First-principles data

HSE12s predicts that the (110) surface plane of tetragonal Ca5Pd4Ag (P4/mmm) (thickness t = 5.0 Å) has a theoretical electronic band gap of 0.00 eV.

PBEsol+DMFT gives a (0001) film of Rh2In3 (about 11 Å thick) a theoretical electronic band gap of 0.00 eV.